DFT results

## Ca₃SrGe₂O₈ in Pm
DFT (PBEsol) results
remark: without LO-TO splitting
highest-frequency Γ mode without LO–TO splitting: 659 cm⁻¹